Computed values

Compound  System  Theory  Remark  Result
Pca2_1 Hf₀.₅Zr₀.₅O₂ (101) slab in vacuum (8 cation layers)  polar axis c, Hf and Zr in alternate planes, with 1 × (3 O replaced by 2 N) on each face per 37 Å² cell, faces named by its polarization as cut  r2SCAN+rVV10  not checked against measurements; the film left that phase as it relaxed, and what it became depends on the search  average bond length d_avg of O coordinated to 3 metal atoms at the surface with positive polarization charge 2.14 Å; avg. Bader charge of O (CN = 3, +P surface) -1.33 e
4-cation-layer (0001) free-standing slab of La₂O₃ in the hexagonal P-3m1 phase  1 × (3 O → 2 N) per face per 53 Å² cell, 2×2 surface cell, indices w.r.t. the 3.9 × 3.9 × 6.1 Å cell  r2SCAN+rVV10  not checked against measurements  average bond length of 3-fold coordinated surface O 2.34 Å; average Bader charge of surface O_3c -1.37 e
freestanding (0001)-oriented film of wurtzite ZnO (P63mc, 10 cation layers thick)  2×2 lateral supercell (A = 36 Å²), F⁻ anions added on the positive polar face and H⁺ cations on the negative one, 2 per face  r2SCAN+rVV10  not checked against measurements  mean d(M–O_3c) at the P⁻ surface 1.89 Å; Bader charge averaged over O atoms bound to 3 cations on the face with negative polarization charge -1.25 e; average M–OH distance for OH bridging 3 metal centers on the P− side 2.05 Å; mean Bader charge of μ_3-OH on the face at the negative end of the polarization -0.65 e
vacuum-separated HfO₂ (111) slab containing 5 cation planes and constructed from the cubic structure (space group Fm-3m)  2 H₂O adsorbed on each surface per 44 Å² cell  r2SCAN+rVV10  not checked against measurements; the film left that phase as it relaxed, and what it became depends on the search; sensitive to the arrangement of H  average metal–oxygen bond distance for O bonded to 3 cations on the side with the higher vacuum level 2.09 Å; mean Bader charge q_B of oxygen with 3 cation neighbours at the face where the vacuum level is higher -1.31 e; average metal–oxygen bond distance for O bonded to 4 cations on the side with the higher vacuum level 2.18 Å; mean Bader charge q_B of oxygen with 4 cation neighbours at the face where the vacuum level is higher -1.35 e; average bond distance d_avg on the higher-vacuum-level face for OH coordinated by 1 cation 2.03 Å; ⟨q_Bader⟩ for OH coordinated by 1 cation on the higher-E_vac surface -0.65 e